GaAl6As5Bi2 (R3m) / r2SCAN (remark: without LO-TO splitting) / highest phonon wavenumber at q = 0 (without LO–TO splitting): 373 cm⁻¹
MgCdZn4Te6 (Pmm2) / PBEsol (remark: without LO-TO splitting) / highest phonon wavenumber at q = 0 (without LO–TO splitting): 292 cm⁻¹
ZnCd2Al3Bi3S3 (Cm) / PBEsol (remark: without LO-TO splitting) / highest phonon wavenumber at q = 0 (without LO–TO splitting): 394 cm⁻¹
CsKLi4AsP (Pmm2) / PET-MAD-S 1.6+D3(BJ) (machine-learned potential) (remark: without LO-TO splitting) / highest phonon wavenumber at q = 0 (without LO–TO splitting): 480 cm⁻¹
TaCuPtPd (I-4m2) / PBEsol (remark: without LO-TO splitting) / highest phonon wavenumber at q = 0 (without LO–TO splitting): 200 cm⁻¹
Sc4La3BiO12 (P1), (001) in-plane biaxial strain of +2%, no out-of-plane cell relaxation / r2SCAN (remark: without LO-TO splitting) / highest phonon wavenumber at q = 0 (without LO–TO splitting): 663 cm⁻¹
SeO3 (P21/c) / optPBE-vdW (remark: without LO-TO splitting) / highest phonon wavenumber at q = 0 (without LO–TO splitting): 966 cm⁻¹
Be3CdSeTe3 (R3m) / SevenNet-l3i5 (machine-learned potential) (remark: without LO-TO splitting) / highest phonon wavenumber at q = 0 (without LO–TO splitting): 473 cm⁻¹
SnLa2TiO6 (P21/c) / SevenNet-l3i5 (machine-learned potential) (remark: without LO-TO splitting) / highest phonon wavenumber at q = 0 (without LO–TO splitting): 580 cm⁻¹
GeGa2O4 (Ama2), +1% (010) biaxial strain / r2SCAN (remark: without LO-TO splitting) / highest phonon wavenumber at q = 0 (without LO–TO splitting): 876 cm⁻¹
IrCu2Ga (P4/mmm) / HSE06 (remark: doubtful: differences from other cells or methods may come from unequal k-meshes, smearings or other settings; without LO-TO splitting) / highest phonon wavenumber at q = 0 (without LO–TO splitting): 231 cm⁻¹
Nb3Rh (Pm-3n) / PET-MAD-S 1.6 (machine-learned potential) (remark: without LO-TO splitting) / highest phonon wavenumber at q = 0 (without LO–TO splitting): 290 cm⁻¹